First-principles data

crystal; case; theory; remark; ⁷¹Ga quadrupole coupling C_Q (eQV_zz/h) [MHz]
amorphous InGaZnO4 with a low mass density of 5.53 g cm⁻³; "Ga atom (bonded to 4 O; 3.93 Å from the defect) at an O vacancy holding one H (charge -1; as H on metal; the missing O was bonded to 1 In, 1 Ga and 1 Zn; nearest metals Ga at 1.8 Å, Zn at 1.9 Å, In at 2.6 Å, Ga at 2.8 Å and Ga at 3.4 Å)"; LAK on r2SCAN geometries; "such values missed their lab check; a learned potential made the glass; metals trap two of the electrons, and in HSE06 such forms are almost never as stable as charge +1"; 17.7